Simulation summary

| Crystal | System | Theory | Remark | Result |
|---|---|---|---|---|
| gas-phase protolysis CoCp(CO)2 + HCOOH → Co(HCOO)(CO)2 + CpH | - | transition-state theory with Eckart tunneling on PBE0-D3(BJ)//ωB97X-D3(BJ) | the same calculation in ωB97M-V missed its lab check on rates; needs a change of spin, so may be far slower | log10 k (k in cm³ molecule⁻¹ s⁻¹, 100 °C, triplet path, high-pressure limit) -21.6; log10 k (k in cm³ molecule⁻¹ s⁻¹, 200 °C, triplet path, high-pressure limit) -19.9; log10 k (k in cm³ molecule⁻¹ s⁻¹, 300 °C, triplet path, high-pressure limit) -18.7; log10 k (k in cm³ molecule⁻¹ s⁻¹, 400 °C, triplet path, high-pressure limit) -17.9 |
| gaseous GeH2MeCl | name: chloro(methyl)germane | r2SCAN-D4//ωB97X-D3(BJ) | not checked against measurements | vertical IP 10.48 eV; first adiabatic ionization energy 9.98 eV |